{"formula": "Nd2NCl2F", "sg": "Ibam, no. 72", "case": "(010) surface", "xc": "r²SCAN", "remark": "4f levels left out", "E_vac − E_VBM [eV]": 6.12}
{"formula": "ordered Mg0.5Hg0.5Te", "sg": "R3m, no. 160", "xc": "G0W0 from r2SCAN (with r2SCAN's spin-orbit coupling added)", "calculated lowest direct energy gap at the G0W0 level including spin–orbit interaction [eV]": 0.88, "calculated G0W0+SOC direct–fundamental gap difference [eV]": 0.00}
{"formula": "RbEuAsSe3", "sg": "P21/c, no. 14", "case": "(111) surface", "xc": "r2SCAN+rVV10", "surface energy γ [J/m²]": 0.37}
{"formula": "uranium cobalt silicide U16Co24Si7", "sg": "P-3m1, no. 164", "case": "spin polarization neglected", "xc": "r²SCAN", "crystallographic density D_x [g cm⁻³]": 13.74, "cohesive energy E_c [eV atom⁻¹]": 5.26, "density of states at the Fermi energy [per eV per atom]": 1.624}